DFT results

SeSn3 (space group Pmm2, #25) | r2SCAN+rVV10 | CIELAB lightness L*: 84 | CIELAB a* (+ red, − green): 1 | CIELAB yellow-blue coordinate b*: -3 | CIELAB chroma: 3
BaBr5K2Li (space group Cmc21, #36) | r2SCAN+rVV10 | ΔH_f: -2.10 eV per atom